First-principles data

Within PBEsol+D3(BJ), tetragonal In4PN2Sb (P-4m2, tetragonal) is found to have a density of electronic states g(E) within roughly 0.2 eV on either side of the Fermi level of 0.253 states/eV per atom.